Calculated properties

| crystal | system | method | remark | result |
|---|---|---|---|---|
| amorphous GaZnO_x (Ga/Zn = 1/2) | Zn atom (bonded to 5 O at 1.94 to 2.40 Å), melt-quench model no. 3, without defects | DFT-r2SCAN | such values missed their lab check; a learned potential made the glass | electric quadrupole interaction constant C_Q(⁶⁷Zn) -22.2 MHz; EFG tensor asymmetry 0.30 |
| amorphous InZnO_x (In/Zn = 1/3) | Zn atom (bonded to 4 O; 3.37 Å from the defect) at interstitial H (charge +1; as a hydroxyl; nearest metals Zn at 2.4 Å, In at 2.5 Å, Zn at 2.5 Å, In at 2.6 Å and Zn at 3.0 Å) | HSE06 on r2SCAN geometries | such values missed their lab check; a learned potential made the glass | electric quadrupole interaction constant C_Q(⁶⁷Zn) -11.0 MHz |
| amorphous GaZnO_x (Ga/Zn = 1/5) | Zn atom (bonded to 4 O at 1.87 to 2.14 Å), melt-quench model no. 6, without defects | HSE06 on r2SCAN geometries | such values missed their lab check; a learned potential made the glass | electric quadrupole interaction constant C_Q(⁶⁷Zn) 35.0 MHz |
| amorphous InZnO_x (In/Zn = 1/2) | Zn atom (bonded to 4 O and 1 H; to 5 O without the defect; 1.99 Å from the defect) at an O vacancy holding two H (charge +2; as one H on metal and a hydroxyl; the missing O was bonded to 1 In and 3 Zn; nearest metals Zn at 1.7 Å, In at 1.9 Å, Zn at 2.2 Å, Zn at 2.7 Å and In at 3.3 Å) | LAK on r2SCAN geometries | such values missed their lab check; a learned potential made the glass | electric quadrupole interaction constant C_Q(⁶⁷Zn) -12.0 MHz |
| amorphous InZnO_x (In/Zn = 1/5) | Zn atom (bonded to 5 O; 2.51 Å from the defect) at interstitial H (charge +1; as a hydroxyl; nearest metals Zn at 2.2 Å, Zn at 2.3 Å, Zn at 2.5 Å, Zn at 2.8 Å and Zn at 2.9 Å) | DFT-r2SCAN | such values missed their lab check; a learned potential made the glass | electric quadrupole interaction constant C_Q(⁶⁷Zn) -18.5 MHz; EFG tensor asymmetry 0.13 |
| amorphous indium gallium zinc oxide with an atomic ratio of In:Ga:Zn = 1:3:6 | Zn atom (bonded to 4 O; 3.76 Å from the defect) at an O vacancy (charge +2; the missing O was bonded to 1 Ga and 3 Zn; nearest metals Zn at 2.0 Å, Zn at 2.1 Å, Zn at 2.1 Å, Ga at 2.5 Å and Zn at 3.2 Å) | DFT-r2SCAN | such values missed their lab check; a learned potential made the glass | electric quadrupole interaction constant C_Q(⁶⁷Zn) -19.5 MHz; EFG tensor asymmetry 0.56 |
| amorphous GaZnO_x (Ga/Zn = 2/1) | Zn atom (bonded to 5 O; 2.97 Å from the defect) at an O vacancy holding one H (charge -1; as H on metal; the missing O was bonded to 2 Ga and 1 Zn; nearest metals Ga at 1.7 Å, Zn at 2.0 Å, Ga at 2.5 Å, Zn at 3.0 Å and Ga at 3.1 Å) | LAK on r2SCAN geometries | such values missed their lab check; a learned potential made the glass; metals trap two of the electrons | electric quadrupole interaction constant C_Q(⁶⁷Zn) -15.7 MHz |
| amorphous In-Zn oxide (In:Zn = 2:1) | Zn atom (bonded to 4 O; to 5 O without the defect; 2.50 Å from the defect) at an O vacancy (charge +2; the missing O was bonded to 2 In and 2 Zn; nearest metals Zn at 2.1 Å, In at 2.4 Å, Zn at 2.5 Å, In at 2.7 Å and In at 3.2 Å) | LAK on r2SCAN geometries | such values missed their lab check; a learned potential made the glass | electric quadrupole interaction constant C_Q(⁶⁷Zn) -18.3 MHz |
| amorphous indium gallium zinc oxide with an atomic ratio of In:Ga:Zn = 1:1:4 | Zn atom (neighbours O at 1.96, 1.97 and 2.04 Å; H at 1.59 Å; nearest metal Zn at 3.02 Å; 1.59 Å from the defect) at interstitial H (charge -1; as H on metal; nearest metals Zn at 1.6 Å, Ga at 2.2 Å, Ga at 2.6 Å, Ga at 3.0 Å and Zn at 3.1 Å) | DFT-r2SCAN | such values missed their lab check; a learned potential made the glass; usually not the lowest form at this charge; includes a lasting rearrangement of the glass | electric quadrupole interaction constant C_Q(⁶⁷Zn) -20.0 MHz; EFG tensor asymmetry 0.28 |
| amorphous indium gallium zinc oxide with an atomic ratio of In:Ga:Zn = 2:1:3 | Zn atom (bonded to 4 O; 2.24 Å from the defect) at two interstitial H from a split H2 (charge 0; as one H on metal and a hydroxyl; the metals nearest to either H are Zn at 1.7 Å, Zn at 1.8 Å, Zn at 2.2 Å, In at 2.6 Å and In at 2.8 Å) | DFT-r2SCAN | such values missed their lab check; a learned potential made the glass | electric quadrupole interaction constant C_Q(⁶⁷Zn) 15.2 MHz; EFG tensor asymmetry 0.42 |
| amorphous In-Ga-Zn oxide (In:Ga:Zn = 1:2:1) | Zn atom (bonded to 5 O; to 6 O without the defect; 2.65 Å from the defect) at an O vacancy (charge +2; the missing O was bonded to 2 Ga and 1 Zn; nearest metals Ga at 2.5 Å, Zn at 2.7 Å, Ga at 2.7 Å, Ga at 2.9 Å and Ga at 3.1 Å) | LAK on r2SCAN geometries | such values missed their lab check; a learned potential made the glass | electric quadrupole interaction constant C_Q(⁶⁷Zn) -19.5 MHz |
| amorphous InZnO_x (In/Zn = 1/1) | Zn atom (bonded to 4 O at 1.97 to 2.08 Å), melt-quench model no. 6, without defects | HSE06 on r2SCAN geometries | such values missed their lab check; a learned potential made the glass | electric quadrupole interaction constant C_Q(⁶⁷Zn) 31.6 MHz |
| amorphous GaZnO_x (Ga/Zn = 1/1) | Zn atom (bonded to 3 O and 1 H; to 4 O without the defect; 1.77 Å from the defect) at an O vacancy holding two H (charge +2; as one H on metal and a hydroxyl; the missing O was bonded to 2 Ga and 1 Zn; nearest metals Ga at 1.5 Å, Zn at 2.4 Å, Ga at 2.5 Å, Zn at 3.1 Å and Zn at 3.3 Å) | HSE06 on r2SCAN geometries | such values missed their lab check; a learned potential made the glass | electric quadrupole interaction constant C_Q(⁶⁷Zn) 21.0 MHz |